H₄CuO₂F₂ (space group No. 12)
functional: LDA+U
largest atomic spin magnetic moment: 0.766 Bohr magnetons
experimental value: ordered moment = 0.8 μB (for Cu, neutron diffraction)

CrLi₃H₆ (space group No. 12)
functional: HSE
largest atomic spin magnetic moment: 2.970 Bohr magnetons

MoPbF₆ (space group No. 149), +3% strain along [0001], no Poisson relaxation
functional: r²SCAN
largest atomic spin magnetic moment: 1.717 Bohr magnetons
strain energy per atom: 2.341 meV atom⁻¹
uniaxial stress σ (positive in tension): 2.128 GPa

MnCaSb₂ (space group No. 129)
functional: HSE
largest atomic spin magnetic moment: 4.286 Bohr magnetons